formula, symmetry, case, theory, result
(11-20) Sc2NS surface, "P63/mmc, hexagonal", 6.6 Å thin film, r2SCAN meta-GGA, surface energy 1.71 J/m2
Sr2Au3Al6, "P-62m, hexagonal", -, SG4, density of states within about 0.4 eV of the Fermi level 0.431 states/eV per atom
YNbN2, Pnma, -, r2SCAN meta-GGA, lattice constant a 5.659 Å; lattice constant b 3.249 Å; lattice constant c 10.96 Å; density 6.918 g/cm³; mean distance to the nearest neighbour 2.179 Å; shortest distance between two atoms 2.045 Å
Ga3BP2Sb2, Cm, -, r2SCAN meta-GGA, volume 21.8 Å³/atom